First-principles data

At the r2SCAN level, YRhSi2 [R-3m] shows a formation energy of -0.95 eV per atom.
According to r2SCAN, CaNiRhGa2 [I-4m2] has a formation energy of -0.61 eV per atom.
At the r2SCAN level, Y4Pd2Ga5 [P2/m] shows a formation energy of -0.71 eV per atom.
At the r2SCAN level, BiRhTe [Pmn21] shows a formation energy of -0.42 eV per atom.
At the r2SCAN level, LaIrPdGa2 [P4/nmm] shows a formation energy of -0.84 eV per atom.
At the r2SCAN+rVV10 level, Rb2CrAs2 [Ibam] shows a formation energy of -0.46 eV per atom.
According to r2SCAN+rVV10, Na2MnZr2Se6 [C2/m] has a formation energy of -1.43 eV per atom.
At the r2SCAN level, Ba2AgO2F [R-3m] shows a formation energy of -2.48 eV per atom.
According to r2SCAN, Rb3Y3PuO8 [R-3m] has a formation energy of -3.05 eV per atom.
At the r2SCAN+rVV10 level, Sr3ZnBi [C2/m] shows a formation energy of -0.56 eV per atom.
According to r2SCAN+U+rVV10, Ca2AgMnCl8 [P2/m] has a formation energy of -1.85 eV per atom.
At the r2SCAN level, CuAg9 [Cmmm] shows a formation energy of 0.04 eV per atom.
According to r2SCAN, CaCuO2 [P21/m] has a formation energy of -1.91 eV per atom.
At the r2SCAN level, Ca3Rh2Au [P4/mmm] shows a formation energy of -0.47 eV per atom.
At the r2SCAN+rVV10 level, Pd(O2)Cl2 [P-1] shows a formation energy of -0.42 eV per atom.
According to r2SCAN, Pr12Pt7In [I4/mcm] has a formation energy of -0.95 eV per atom.